Calculated properties

According to r2SCAN+SOC, the (110) surface of ordered Ta₁.₅Nb₀.₅Mo (#123) (t_film = 9.1 Å) (remark: doubtful: it includes the strain energy of another functional's geometry) has a surface energy of 2.68 J/m2.

At the vdW-DF2 level, Sn₂La₅O₁₂ (#12) shows a density of states within about 0.4 eV of the Fermi level of 0.908 states/eV per atom.

According to PBEsol, Mg2La3Pt2AuIn (Amm2) has a volume of 23.3 Å³/atom.

At the HSE06 level, Vac_{Te}× (site 1 of 2) in Mo₆CaTe₆ (#174) (26-atom supercell, elemental reference states) (remark: doubtful: it includes the strain energy of another functional's geometry) shows a formation energy of 2.47 eV.

At the PBEsol level, Na_{Mo} in layered hexagonal MoMgN₂ (1/8 substitution) shows a substitution energy of 6.61 eV.

According to MS-B86bl, Pt₃Ru (#123) (remark: doubtful) has a density of states within about 0.2 eV of the Fermi level of 1.088 states/eV per atom.

At the PBEsol level, the (100) surface of CsGdTe4 (P4/nbm) (13.5 Å film) shows an electron affinity of 3.74 eV.

According to r2SCAN+SOC, P_{S}× in Zr₄P₃S (#166) (32-atom host supercell) has a density of states within about 0.4 eV of the Fermi level of 0.426 states/eV per atom.